{"formula": "solution-phase reaction HF + GeH(GeH3)2(SiH3) → GeF(GeH3)2(SiH3) + H2 (solvent: water)", "case": "undissociated molecules at 1 mol/L in pure water, no explicit solvent", "xc": "ωB97M-V/SMD//B3LYP-D4", "remark": "checked against only a few measurements; the continuum hydrates HF too weakly", "Gibbs energy of reaction at 25 °C [kJ/mol]": -20.9, "electronic energy of reaction [kJ/mol]": -15.4}